Calculated properties

Within r2SCAN+U, PdNiAg₂O₄ [P2/m, no. 10] is found to have a density of states at the Fermi energy of 0.022 per eV per atom.
Within r²SCAN, In₄Pd [P4/mmm, no. 123] is found to have a density of states at the Fermi energy of 0.41 per eV per atom.
IrZrBa₂O₆ [Fm3̄m, no. 225] was studied in r²SCAN, where its density of states at the Fermi energy equals 0.36 per eV per atom.
Pd2ZrSe3 [P21/m] was studied in r2SCAN+rVV10, where its density of states at the Fermi energy equals 0.63 per eV per atom.
Within r²SCAN, IrY₂As [Amm2, no. 38] is found to have a density of states at the Fermi energy of 0.26 per eV per atom.
Al₂Cu₅Pd [Pbam, no. 55] was studied in r²SCAN, where its density of states at the Fermi energy equals 0.33 per eV per atom.
Within r²SCAN, ZnAgSr₂ [Amm2, no. 38] is found to have a density of states at the Fermi energy of 0.67 per eV per atom.
Within r²SCAN, Cu₆PdRh [P4/mmm, no. 123] is found to have a density of states at the Fermi energy of 0.61 per eV per atom.
Within r²SCAN, CoFeBaAs₂ [I4̄m2, no. 119] is found to have a density of states at the Fermi energy of 0.39 per eV per atom.
Within r²SCAN, In₄TiSc₃ [P4/mmm, no. 123] is found to have a density of states at the Fermi energy of 0.46 per eV per atom.
NaVTe2 [C2/m] was studied in r2SCAN+rVV10, where its density of states at the Fermi energy equals 0.25 per eV per atom.
Mo₃VP₂ [Immm, no. 71] was studied in r²SCAN, where its density of states at the Fermi energy equals 0.49 per eV per atom.
Within r2SCAN+rVV10, U₂LiRb₃Se₆ [C2/m, no. 12] is found to have a density of states at the Fermi energy of 0.20 per eV per atom.
Zr₂Hf₃Ge₄ [P2₁/c, no. 14] was studied in r²SCAN, where its density of states at the Fermi energy equals 0.55 per eV per atom.
Within r²SCAN, CuSc₂Si₂ [C2/m, no. 12] is found to have a density of states at the Fermi energy of 0.55 per eV per atom.
Pt₂Pd₃Ni₂ [C2/m, no. 12] was studied in r²SCAN, where its density of states at the Fermi energy equals 0.81 per eV per atom.
Within r²SCAN, Sn₂Y₄Sb [I4̄2d, no. 122] is found to have a density of states at the Fermi energy of 0.60 per eV per atom.
Within r²SCAN, LaIrO4 [P21/c] is found to have a density of states at the Fermi energy of 0.25 per eV per atom.
Within r²SCAN, Au₇Mn [I4/mmm, no. 139] is found to have a density of states at the Fermi energy of 0.28 per eV per atom.
Ga₄ZnTi₃ [Pmna, no. 53] was studied in r²SCAN, where its density of states at the Fermi energy equals 0.48 per eV per atom.
Within r²SCAN, Ir₃Rh [Pm3̄m, no. 221] is found to have a density of states at the Fermi energy of 0.95 per eV per atom.
RhLa₃Si₃ [C2/m, no. 12] was studied in r²SCAN, where its density of states at the Fermi energy equals 0.68 per eV per atom.
AuPt₄Sr₂Ge₃ [P4̄m2, no. 115] was studied in r²SCAN, where its density of states at the Fermi energy equals 0.44 per eV per atom.
Within r²SCAN, Sc3CrRu4 [P4/mmm] is found to have a density of states at the Fermi energy of 0.65 per eV per atom.
Within r²SCAN, Au₄Mg₄Ba [P4₂/nmc, no. 137] is found to have a density of states at the Fermi energy of 0.35 per eV per atom.
Ta7V6 [R-3m] was studied in r²SCAN, where its density of states at the Fermi energy equals 1.09 per eV per atom.
CoFe₃Hf₂ [R3̄m, no. 166] was studied in r²SCAN, where its density of states at the Fermi energy equals 0.53 per eV per atom.
Sc2RuSnC [P4/mmm] was studied in r²SCAN, where its density of states at the Fermi energy equals 0.51 per eV per atom.
NbMn4Ir [F-43m] was studied in r²SCAN, where its density of states at the Fermi energy equals 0.57 per eV per atom.
GaAgMgCa [F4̄3m, no. 216] was studied in r²SCAN, where its density of states at the Fermi energy equals 0.47 per eV per atom.
Sr16Ru15O48 [P-1] was studied in r²SCAN, where its density of states at the Fermi energy equals 0.18 per eV per atom.
Within r²SCAN, FeLaGe₂ [Cmmm, no. 65] is found to have a density of states at the Fermi energy of 0.53 per eV per atom.